{"compound": "gas-phase reaction Ti(NMe2)3(OiPr) → Ti(NMe2)2(OiPr) + NMe2", "method": "a collision-limit estimate on PBE0-D3(BJ)", "remark": "not checked against measurements", "log10 of an upper bound on the high-pressure rate constant in s⁻¹ (200 °C)": -13.7, "log10 of an upper bound on the high-pressure rate constant in s⁻¹ (300 °C)": -7.7, "log10 of an upper bound on the high-pressure rate constant in s⁻¹ (400 °C)": -3.6}